Computed values

K₂SnI₆ [P2₁/c] by MACE-MPA-0 (machine-learned potential) => formation energy from the elements -1.02 eV per atom
PtCu(110) surface [Pmc2₁], 4.5 Å film by GGA-PBEsol (remark: doubtful) => N(E) within ~0.2 eV of EF 0.827 states/eV per atom
MgSiO3 post-perovskite [Cmcm], Bi substituting for Si, 8.33% Bi by GGA-PBEsol => theoretical largest energy gap near the Fermi level 2.627 eV, theoretical HOMO-LUMO gap 0.043 eV [experimental value: undoped MgSiO3 (enstatite, Pbca): band gap 8.8 eV (300 K, normal-incidence specular reflectance)]
Ag₃Te(100) surface [I4/mmm], 10.7 Å film by GGA-PBEsol => surface energy 0.65 J m-2
CsKS [P4/nmm], neutral Cs monovacancy (V(Cs)), 24-atom cell by r²SCAN => theoretical largest energy gap near the Fermi level 2.940 eV, theoretical HOMO-LUMO gap 0.000 eV
β-Al₂TiO₅ [Cmcm], W dopant on a Ti site (W(Ti)), 1 in 6 by MS0 (remark: doubtful: it includes the strain energy of another functional's geometry) => energy of substitution 5.88 eV
InSiTe₃, sheet by DFT-LDA => ionization potential (IP) 5.47 eV
Co3Zn [P4/mmm], (110) surface, 8.9 Å film by r²SCAN => N(E) within ~0.2 eV of EF 0.577 states/eV per atom, electron spin polarization in an energy window around EF -52.20 %, highest spin moment of any atom 1.989 μB
As₂SSe₂ [P1̄], neutral Li at an interstitial site (Liᵢ), 50-atom cell by rVV10 => maximum atomic displacement in the host lattice 1.007 Å
YPSe4 [P-1], sheet, 1 layer by r²SCAN+D3(BJ) => cleavage energy Ecl 0.27 J m-2
In₂Ga₂PSb₃ [Amm2], neutral P antisite on the Ga site (P(Ga)) (next to 4 Sb), 32-atom cell, from the pure elements by SCAN (remark: doubtful: it includes the strain energy of another functional's geometry) => energy of formation 1.67 eV
Hf₂Ta₂V₃C₇ [R3̄m] by BLYP => N(E) within ~0.4 eV of EF 0.448 states/eV per atom
pyrite-type PdSe₂, Cd dopant on a Pd site (Cd(Pd)), 1 in 8 by SCAN+rVV10 => N(E) within ~0.4 eV of EF 0.521 states/eV per atom
Mn₄GaAl₅(100) surface [C2/m], 17.7 Å film by optPBE-vdW => workfunction 4.62 eV
Sn₅Pb₃S₂Se₂Te₄ [I4mm] by PET-OMat-S (machine-learned potential) => formation energy from the elements -0.38 eV per atom
CoPt₂Ni(100) surface [I4/mmm], 3.8 Å film by r²SCAN => workfunction 5.19 eV